Calculated properties

monoclinic YCu6Ga6 (C2/m), Ga-site Hg (site 3 of 3), 1 of 12 replaced by PBEsol => ΔE_sub 0.73 eV
hexagonal Hf5TiN6 (P-6m2), Hf-site Zr (site 3 of 3), 1 of 20 replaced by PBEsol => ΔE_sub -0.05 eV
tetragonal La2Ir4NiGe3 (P-4m2), Ir-site In (site 1 of 3), 1 of 12 replaced by PET-OMAD-S (machine-learned potential) => ΔE_sub 1.38 eV
Y2RuNi (P4/mmm), Ta substituting for Y, 1 in 16 by PBEsol => ΔE_sub 0.13 eV